DFT results

When cubic Fr2NiF6 (space group Fm-3m) is calculated with HSE06, the calculated direct band gap is 4.579 eV and the hole effective mass (harmonic mean over directions) is 2.671 m_e.

When trigonal Sc2CuInO5 (space group P3m1) is calculated with rev-vdW-DF2, the reflectivity at 589 nm is 15.52 %, the n(589 nm) is 2.235, the absorption index k at 589 nm is 0.342, the n(193 nm) is 2.166 and the absorption index k at 193 nm is 1.601.

When FeTe (P4/nmm) is measured, the ordered moment is 2 μB (for Fe, approximate value, slight excess Fe, neutron diffraction). When hexagonal FeTe (space group P6_3/mmc) is calculated with r2SCAN+SOC, the electronic DOS in a window of about ±0.2 eV centered on the Fermi energy is 0.895 states/eV per atom, the largest on-site spin moment is 2.843 μ_B and the maximum absolute local orbital moment is 0.054 μ_B.

When hexagonal URe2 (space group P6_3/mmc) (under uniaxial strain of +1% in the [0001] direction) is calculated with r2SCAN, the calculated bandgap is 0.00 eV.

We ran r2SCAN on rhombohedral BaNiSe2O8 (space group R-3) and found that its strong-absorption onset (α = 10 μm⁻¹) is 4.479 eV, its reflectivity at 589 nm is 10.38 %, its n(589 nm) is 1.951, its absorption index k at 589 nm is 0.000, its n(193 nm) is 1.973 and its absorption index k at 193 nm is 0.545.

When Co7Pt (space group Fm-3m) is calculated with LDA, the magnetic moment per atom is 1.46 μB per atom.

We ran HSE06 on Mg2Cr2O7 (space group C2/m) (spins up-up-down) and found that its largest on-site spin moment is 1.099 μ_B and its ΔE relative to the FM-initialised state is -88.38 meV per Cr atom.

When orthorhombic TiCo2CuAl2 (space group Amm2) is calculated with LDA, the electronic DOS in a window of about ±0.2 eV centered on the Fermi energy is 0.504 states/eV per atom.